First-principles data

crystal, space group, system, theory, remark, result, measured
rhombohedral CuZnVO4, "R-3, rhombohedral", -, r2SCAN+U, -, ρ 4.32 g cm⁻³; energy above the convex hull of competing phases 19 meV/atom, -
h-MgO, P63/mmc, "temperature: 300, grain: 1", HSE06, -, phonon thermal conductivity along c at room temperature from Boltzmann transport calculations with the HSE06 hybrid functional 121.82 W/m-K, MgO (Fm-3m): thermal conductivity 36 W/(m K) (approximate value)
AlCrV2O8, C2/m, -, r2SCAN+U, -, compression modulus 167 GPa, -
CaPrCo4P4, P4/mmm, -, r²SCAN, -, volume 14.7 Å³ per atom, -
rhombohedral ScTaC2, "R-3m, rhombohedral", -, r²SCAN, -, magnetization M 0.00 μB/atom, -
tetragonal BePt2S3, "I-4m2, tetragonal", -, r²SCAN, -, volume 17.3 Å³ per atom, -
Bi2(SeO3)2(SeO4), C2/c, -, G0W0@r2SCAN (with r2SCAN's spin-orbit coupling added), -, minimum vertical band gap from one-shot GW with spin-orbit coupling 5.48 eV; calculated difference between the direct and fundamental band gaps (G0W0+SOC) 0.06 eV, -
trigonal Ca4Zn2Te3(01-11) surface, "P-3m1, trigonal", -, r2SCAN+rVV10, -, specific surface energy 0.71 J/m², -
Cu2MgGeTe4, I-42m, "temperature: 900, bands: hse06, carriers: holes, doping: 19", strained cells' stresses (r2SCAN), -, longitudinal modulus M passed to AMSET 79 GPa, -
rhombohedral Li2TaNbRh2In2, "R3m, rhombohedral", -, r²SCAN, -, volume 15.7 Å³ per atom, -
Nb6IrSi, F4132, -, r²SCAN, -, shear modulus of elasticity 93 GPa; modulus of elasticity 242 GPa, -
LiAuIn, P63/mmc, -, r²SCAN, -, volume 18.9 Å³ per atom, -
hexagonal Sc3SiN2, "P63/mmc, hexagonal", -, G0W0@r2SCAN, -, "G0W0 electron lifetime at 2 eV 6.5 fs; electron λ_inel (2 eV, G₀W₀) 2.0 nm; electron λ_inel (5 eV, G₀W₀) 0.4 nm; G0W0 hole lifetime at 2 eV 13.9 fs; hot-hole inelastic mean free path λ_h at 2 eV from one-shot GW 3.4 nm", -
cubic Ta3W, "Pm-3n, cubic", -, r²SCAN, -, compression modulus 228 GPa, -
La3Ag, Pm-3m, -, r2SCAN+rVV10, -, enthalpy of formation 0.01 eV atom⁻¹, -
monoclinic CaVP4O12, "C2/c, monoclinic", -, r2SCAN+U, without scattering by spins, "r2SCAN+U phonon thermal conductivity in the a direction at room temperature from Boltzmann transport theory 1.08 W/m-K; lattice thermal conductivity along the b axis at room temperature (BTE, r2SCAN+U) 1.29 W/m-K; phonon thermal conductivity in the c direction at room temperature from the BTE with r2SCAN+U force constants 1.20 W/m-K; largest principal value of the r2SCAN+U BTE lattice thermal conductivity tensor at room temperature 1.40 W/m-K; directionally averaged isotopically pure lattice thermal conductivity κ_lat at room temperature from the Boltzmann transport equation with r²SCAN+U 1.24 W/m-K", -